DFT results

Task: estimate the r2SCAN+U result for Li₃CrF₆ (space group R-3, No. 148).
Answer: V/N 10.0 Å³/atom

Q: What does DFT (r2SCAN) give for LuAgSn (space group F-43m, No. 216)?
A: The V/N is 24.1 Å³/atom.

Task: estimate the r2SCAN+U+rVV10 result for Rb2TiVBr6 (space group P-3m1).
Answer: V/N 30.5 Å³/atom

Task: estimate the DFT (PBE) result for Sr₂MgSb₂ (space group Cmc2₁, No. 36) (non-spin-polarized).
Answer: V/N 34.6 Å³/atom